Simulation summary

gaseous tBuCOOH⁺, doublet, cation of: pivalic acid by ωB97X-D3(BJ) => lowest Hirshfeld spin population among the CH<sub>3</sub> groups 0.01, maximum Hirshfeld spin on an individual CH<sub>3</sub> fragment 0.08, lowest Hirshfeld spin population on one C atom that bears no H 0.11, highest Hirshfeld spin population on one C atom that bears no H 0.17, sum of Hirshfeld atomic spin populations over the OH group 0.04, Hirshfeld spin on the O not bound to H 0.51
gaseous HiPr-amd⁺, doublet, cation of: N,N'-diisopropylacetamidine by ωB97X-D3(BJ) => lowest Hirshfeld spin population among the CH<sub>3</sub> groups 0.01, maximum Hirshfeld spin on an individual CH<sub>3</sub> fragment 0.06, Hirshfeld spin on the C not bound to H 0.04, Hirshfeld spin on the N not bound to H 0.68, net spin population on each CH unit in the Hirshfeld (stockholder) scheme 0.04, sum of Hirshfeld atomic spin populations over the NH group 0.07
gaseous tBu-amd, name: the neutral radical of the N,N'-di-tert-butylacetamidinato ligand by ωB97X-D3(BJ) => lowest Hirshfeld spin population among the CH<sub>3</sub> groups -0.02, maximum Hirshfeld spin on an individual CH<sub>3</sub> fragment 0.03, lowest Hirshfeld spin population on one C atom that bears no H -0.07, highest Hirshfeld spin population on one C atom that bears no H 0.03, lowest Hirshfeld atomic spin density among the N atoms 0.41, most positive spin population of an individual nitrogen atom from Hirshfeld analysis 0.51